Computed values

Task: estimate the a mean-field microkinetic model on RPBE//rev-vdW-DF2 (worse than guessing on published processes) result for thermal ALD of Rh on Rh(211) from Rh(acac)(CO)2, then O3, then H2 (doses: 10 Pa for 2 s then 100 Pa for 10 s then 100 Pa for 10 s, with 5 s purges, acac: acetylacetonate) (remark: this model missed its lab check; every site acts as a step edge in the model; the precursor already loosens a ligand as it lands; the model has no sink for the precursor's carbon, so any that stays limits growth; saturation is unsure, as dense layers rebuild the surface; no growth of Rh; that may be false, as this functional puts deposition too far uphill; the outcome rests on a by-product's vapour pressure, which is very unsure).
Answer: net Rh growth per cycle (400 °C) -0.098 atoms/nm²